compound & space group & method & bulk modulus B [GPa] & measured \\
\hline
Fe3H & P-4m2 & DFT (r2SCAN) & 165 & - \\
alpha-V2O5 & Pmmn, No. 59 & r2SCAN+U+rVV10 & 79 & bulk modulus 50 GPa \\
Mg3Co2Ru & P-3m1 & DFT-PBEsol & 105 & - \\
Co3Ni20B6 & Fm-3m & DFT (r2SCAN) & 240 & - \\
Ba2BiAlO6 & Fm-3m & DFT (r2SCAN) & 146 & - \\
orthorhombic BeMnO2 & Pna21, No. 33 & r2SCAN+U & 163 & - \\
monoclinic Ti3WO8 & Pm, No. 6 & r2SCAN+U & 203 & - \\
β-Ag2CdI4 & I-42m, No. 121 & r2SCAN+rVV10 & 18 & - \\
triclinic BaFe2O3(OH)2·9H2O & P-1, No. 2 & r2SCAN+U+rVV10 & 25 & - \\
tetragonal Mg2NbN3 & P42/mnm, No. 136 & DFT (r2SCAN) & 109 & - \\
orthorhombic CsMn4AsTe3 & Amm2, No. 38 & r2SCAN+rVV10 & 16 & - \\
rhombohedral ZnNi4O8 & R-3m, No. 166 & r2SCAN+U & 126 & - \\